{"formula": "La5Ru2", "sg": "C2/c", "case": "r2SCAN structure, axes b < c < a", "xc": "LAK + Boltzmann transport with a constant mean free path", "remark": "the same calculation in r2SCAN missed its lab check", "apparent carrier density 1/(e·abs(⟨RH⟩)) at 295 K [×10²² cm⁻³]": 6.34, "μ_Hall/ℓ (T = 295 K, MFP ℓ in nm) [cm²/Vs]": 0.329}
{"formula": "gas-phase dissociative ionization e⁻ + AlH2(NHtBu) → AlH(NHtBu) + H⁺ + 2 e⁻", "xc": "PBE0-D3(BJ)//ωB97X-D3(BJ)", "remark": "not checked against measurements", "thermochemical reaction threshold ΔE(0 K) [eV]": 17.04}